{"formula": "NdAg2Ge2", "sg": "I4/mmm", "xc": "r²SCAN", "hyperbolic window width [eV]": 0.00, "mean imaginary part of the interband dielectric function from 800 to 2500 nm": 31}
{"formula": "AgAuZn5", "sg": "P4/mmm, #123", "xc": "r²SCAN", "hyperbolic window width [eV]": 0.00, "mean imaginary part of the interband dielectric function from 800 to 2500 nm": 37}
{"formula": "Ag3Zn2Ga", "sg": "Cmcm, #63", "xc": "r²SCAN", "hyperbolic window width [eV]": 0.00, "mean imaginary part of the interband dielectric function from 800 to 2500 nm": 68}
{"formula": "Tm3Ir", "sg": "Pnma, #62", "xc": "r²SCAN", "hyperbolic window width [eV]": 0.00, "mean imaginary part of the interband dielectric function from 800 to 2500 nm": 35}
{"formula": "Mn2GaN", "sg": "C2/m", "xc": "r²SCAN", "hyperbolic window width [eV]": 0.00, "mean imaginary part of the interband dielectric function from 800 to 2500 nm": 44}
{"formula": "Ca2LaAg6", "sg": "P6/mmm, #191", "xc": "r²SCAN", "hyperbolic window width [eV]": 0.00, "mean imaginary part of the interband dielectric function from 800 to 2500 nm": 28}
{"formula": "Ca3Mg4Ag4", "sg": "Immm, #71", "xc": "r²SCAN", "hyperbolic window width [eV]": 0.00, "mean imaginary part of the interband dielectric function from 800 to 2500 nm": 49}
{"formula": "La8RhIn2", "sg": "C2/m", "xc": "r²SCAN", "hyperbolic window width [eV]": 0.00, "mean imaginary part of the interband dielectric function from 800 to 2500 nm": 44}
{"formula": "TiNb2Zn", "sg": "P4/mmm, #123", "xc": "r²SCAN", "hyperbolic window width [eV]": 0.00, "mean imaginary part of the interband dielectric function from 800 to 2500 nm": 55}
{"formula": "Sn4SbTe2Se", "sg": "P2/m", "xc": "r2SCAN+rVV10", "hyperbolic window width [eV]": 0.00, "mean imaginary part of the interband dielectric function from 800 to 2500 nm": 35}
{"formula": "Zr6MoPd", "sg": "I4/mmm, #139", "xc": "r²SCAN", "hyperbolic window width [eV]": 0.00, "mean imaginary part of the interband dielectric function from 800 to 2500 nm": 52}
{"formula": "VCoPt2", "sg": "P4/mmm", "xc": "r²SCAN", "hyperbolic window width [eV]": 0.00, "mean imaginary part of the interband dielectric function from 800 to 2500 nm": 32}